Calculated properties

crystal  symmetry  functional  remark  result
tetragonal intermetallic Ti$_{5}$TaCo$_{4}$  P4/mmm, #123  MACE-MPA-0 (machine-learned potential)  -  B$_{0}$ 161 GPa
monoclinic Sr$_{2}$SbAsO$_{6}$  C2/m, #12  mTASK  doubtful  directional harmonic mean hole mass ⟨1/m$_{h}$*⟩⁻¹ 0.675 m0